Computed values

Crystal & Symmetry & Case & Theory & Remark & Result \\
\hline
SiC & F$\bar{4}$3m & Fe substituting for Si at the Si-core Lomer edge dislocation, Burgers vector 1/2⟨110⟩, line along ⟨110⟩, glide plane (001), core structure: 5/7 ring, one defect per 12.3 Å of line & HSE06 on r²SCAN geometries & the same calculation in r2SCAN missed its lab check in Si; the crystal between the cell's cores is strongly sheared & defect–dislocation binding energy for q = -1, positive for attraction 1.10 eV; defect–dislocation binding energy for q = +1, positive for attraction 1.11 eV; defect–dislocation binding energy for q = 0, positive for attraction 1.22 eV \\
InP & F$\bar{4}$3m & Ge_P at the In core of the 30° Shockley partial dislocation, Burgers vector 1/6⟨112⟩, line along ⟨110⟩, glide plane (111), core structure: glide set, with its core atoms paired along the line, one defect per 16.7 Å of line & r²SCAN & this method missed its lab check in Si & defect–dislocation binding energy for q = 0, positive for attraction 0.75 eV \\